Computed values

LuCoTeSe (P3m1), on the lattice of ScCoTeSe by DFT (PBE) → DOS within ~0.2 eV of EF 0.648 states/eV per atom, average Fermi velocity 3.491 10⁵ m/s
ZrV2N3 (zirconium vanadium nitride) (I4/mmm, No. 139) by optB88-vdW → DOS within ~0.2 eV of EF 0.686 states/eV per atom
tetragonal WB, biaxially strained by -1.6% in the (001) plane by DFT (r2SCAN) → DOS within ~0.2 eV of EF 0.285 states/eV per atom, strain energy 10.72 meV per atom, average in-plane stress (tensile positive) -10.31 GPa
LiNiSeTe (R3m, No. 160), under 12 GPa pressure by DFT (PBEsol) → DOS within ~0.2 eV of EF 0.459 states/eV per atom, average Fermi velocity 4.805 10⁵ m/s